Calculated properties

* amine-functionalized monoclinic HfO2(001) bearing 3.8 bridging NH2 and 3.8 bridging OH groups per square nanometer, N atom (bonded to 2 C, and to Hf of the surface) of intact adsorbed pyridine, coverage 0.95 per nm²: r2SCAN ΔSCF on r2SCAN+rVV10 geometries (remark: its lab check passed, but had no case like this; the surface is metastable, as it has a lower form) core-level N 1s binding energy (from the vacuum level of the adsorbate-free surface, calibrated to one measured line) 404.44 eV
* β-Si3N4(0001) with 6.0 NH2 and 6.0 NH per nm², N atom (in C4H13N2Si; bonded to H, C and Si; donating an H bond to N) of the adsorbed product of the step N-SiH2(NHtBu)* + NH2 → N-SiH(NH2)(NHtBu)* + H (earlier: SiH2(NHtBu)2 binds at N-H and loses NHtBu as tBuNH2), coverage 0.67 per nm²: PBEsol ΔSCF on r2SCAN+rVV10 geometries (remark: its lab check passed, but had no case like this; the product may have lower forms) core-level N 1s binding energy (from the vacuum level of the adsorbate-free surface, calibrated to one measured line) 402.04 eV, core-level N 1s binding-energy shift (relative to the substrate's own line) 1.49 eV